DFT results

When Ru(hfac)2(CO)2 adsorbed on Ru(0001) precovered with 23.9 B per nm² (1.59 nm² cell, hfac: hexafluoroacetylacetonate) is calculated with rev-vdW-DF2 (remark: this method missed its lab check on clean surfaces; the search may have missed a lower arrangement of the layer; the clean surface was searched harder than the layer), the ΔE_ads relative to the clean surface (positive = weaker adsorption) is 2.15 eV. We ran optB88-vdW//rev-vdW-DF2 on H₂ adsorbed on Mo(321) already carrying 7.2 Br adatoms per square nanometre (surface cell area 1.11 nm²) (remark: the same calculation in rev-vdW-DF2 missed its lab check on clean surfaces; it may split as it lands) and found that its ΔE_ads relative to the clean surface (positive = weaker adsorption) is 0.23 eV. We ran RPBE//rev-vdW-DF2 on CH₃ coadsorbed with EtCp on Rh(211) (EtCp preadsorbed at 1.7 nm⁻²) (surface cell area 1.78 nm²) (remark: the same calculation in rev-vdW-DF2 missed its lab check on clean surfaces; the clean surface's cell may differ in width) and found that its ΔE_ads relative to the clean surface (positive = weaker adsorption) is 0.05 eV.